Computed values

When a (0001)-oriented surface of Sn2Zr [No. 180] is calculated with r²SCAN, the surface energy per unit area is 1.29 J m-2.
We ran r²SCAN on a (01-12)-oriented surface of Zn3CuBa4Si19 [No. 161] and found that its surface energy per unit area is 0.92 J m-2.
When a (11-20)-oriented surface of Al3Ca [No. 194] is calculated with r²SCAN+rVV10, the surface energy per unit area is 0.97 J m-2.
When a (1 1 2)-oriented surface of RuSrGe3 [No. 107] is calculated with r²SCAN, the surface energy per unit area is 0.97 J m-2.
When a (10-13)-oriented surface of Hf3Sc2B2C4 [No. 194] is calculated with r²SCAN, the surface energy per unit area is 2.72 J m-2.
We ran r²SCAN on a (2 1 1)-oriented surface of ordered Sn0.125Ge0.5Si0.375 [No. 215] and found that its surface energy per unit area is 1.15 J m-2.
We ran r²SCAN on the (201) surface of KMoO3 [Cmmm] (remark: perhaps lowered by a distortion) and found that its surface energy per unit area is 0.40 J m-2.
We ran r²SCAN on a (1 0 1)-oriented surface of Nb3AgY12O28 [No. 3] and found that its surface energy per unit area is 0.99 J m-2.
We ran r²SCAN on a (0 0 1)-oriented surface of Ir3RuCs2SiAs3 [No. 1] and found that its surface energy per unit area is 0.32 J m-2.
When a (12-32)-oriented surface of Nb3BiLi3Na9O16 [No. 160] is calculated with r²SCAN (remark: may be polar), the surface energy per unit area is 0.82 J m-2.
When a (11-20)-oriented surface of Ga3P6N13 [No. 160] is calculated with r²SCAN, the surface energy per unit area is 2.46 J m-2.
We ran r²SCAN on a (11-21)-oriented surface of Al3La2SrO9 [No. 164] and found that its surface energy per unit area is 1.32 J m-2.
When the (100) surface of HTeO3 [Pna21] (another cut) is calculated with r²SCAN+D4 (remark: may be polar), the surface energy per unit area is 0.91 J m-2.
We ran r²SCAN on a (2 0 -3)-oriented surface of Hf5Y4N10 [No. 12] and found that its surface energy per unit area is 1.37 J m-2.
When the (110) surface of Hf4Ir2Pd2Sn2SbAs [C2] is calculated with r²SCAN, the surface energy per unit area is 1.79 J m-2.
We ran GGA-PBEsol on the (101) surface of MoOsB2 [Imm2] and found that its surface energy per unit area is 3.02 J m-2.
When a (1 0 0)-oriented surface of AlCuLi [No. 74] is calculated with r²SCAN, the surface energy per unit area is 1.19 J m-2.
When a (1 1 -1)-oriented surface of Zr16Pb15TeO48 [No. 8] is calculated with r²SCAN, the surface energy per unit area is 1.06 J m-2.
We ran r²SCAN on the (110) surface of Sc2Fe3Co [P4332] and found that its surface energy per unit area is 2.26 J m-2.
We ran r²SCAN on a (1 1 0)-oriented surface of WTa2O3 [No. 123] and found that its surface energy per unit area is 2.17 J m-2.
We ran r²SCAN on a (2 1 2)-oriented surface of Ga2ZnZr [No. 123] and found that its surface energy per unit area is 1.48 J m-2.
We ran r²SCAN+rVV10 on a (11-20)-oriented surface of PtCs2Ge3 [No. 189] (remark: perhaps lowered by a distortion) and found that its surface energy per unit area is 0.41 J m-2.
We ran r²SCAN+rVV10 on a (11-22)-oriented surface of Cs3As [No. 185] (remark: may be polar) and found that its surface energy per unit area is 0.32 J m-2.
We ran r²SCAN on a (0 0 1)-oriented surface of Al4CoSr [No. 51] (non-spin-polarized) and found that its surface energy per unit area is 0.93 J m-2.